Computed values

When Fr2CdNiF6 [P6_3/mmc, #194] is calculated with r2SCAN+U, the K_0 is 61 GPa.